Computed values

Within a mean-field microkinetic model on r²SCAN+rVV10//rev-vdW-DF2 (worse than guessing on published processes), thermal ALD of Rh on Rh(111) from Rh(CH2CHCHCH2)Cp, then O2, then H2 (doses: 10 Pa for 2 s then 100 Pa for 10 s then 100 Pa for 10 s, with 5 s purges) (remark: this model missed its lab check; the precursor already loosens a ligand as it lands; the model has no sink for the precursor's carbon, so any that stays limits growth; the slab's lower magnetic state isn't used; self-limited growth) is found to have a net growth per cycle (GPC) of Rh at 200 °C of 3.6 atoms/nm², a net growth per cycle (GPC) of Rh at 300 °C of 2.6 atoms/nm² and a net growth per cycle (GPC) of Rh at 400 °C of 2.1 atoms/nm².